The (001) surface of Y2CuTe (Cmcm) (8.7 Å film) was studied in PBEsol, where its density of states within about 0.2 eV of the Fermi energy equals 0.838 states/eV per atom.

A (010) film of Ti2Al (about 9 Å thick, with Ga for the outermost Al) was studied in PBEsol, where its density of states within about 0.2 eV of the Fermi energy equals 1.144 states/eV per atom, its spin polarization P close to the Fermi level equals -0.30 % and its largest local magnetic moment (spin contribution) equals 0.227 μ_B.

the (110) La₃Zn₂Al surface (P4/mmm, #123) (7.8 Å slab) was studied in PBEsol (remark: doubtful), where its density of states within about 0.2 eV of the Fermi energy equals 0.864 states/eV per atom.

Within HSE06, NiAgBi₂ (P3̄m1, #164) is found to have a density of states within about 0.2 eV of the Fermi energy of 0.313 states/eV per atom and a Fermi velocity averaged over the Fermi surface of 8.847 10⁵ m/s.